Computed values

GaN(0001):H, neutral Si atom on Ga's site, 3/4 ML H, 1.05 nm² supercell / rev-vdW-DF2//r²SCAN+rVV10 (remark: r2SCAN+rVV10 missed its lab check; the polar slab has an unscreened field; the reference has a trapped carrier, so it depends on that one's depth) / segregation energy from the fifth atomic layer to the top atomic layer (a covered site) (negative if favourable) -0.43 eV / segregation energy from the fifth atomic layer to the top atomic layer (a threefold site) (negative if favourable) -0.03 eV / third-atomic-layer segregation energy referenced to the fifth atomic layer (negative if exothermic) -0.45 eV
GaN(0001):H, neutral Ge atom on Ga's site, 3/4 ML H, 1.05 nm² supercell / r²SCAN+rVV10 (remark: this method missed its lab check; the polar slab has an unscreened field; the reference has a trapped carrier, so it depends on that one's depth) / segregation energy from the fifth atomic layer to the top atomic layer (a covered site) (negative if favourable) -0.92 eV / segregation energy from the fifth atomic layer to the top atomic layer (a threefold site) (negative if favourable) -1.04 eV / third-atomic-layer segregation energy referenced to the fifth atomic layer (negative if exothermic) -0.44 eV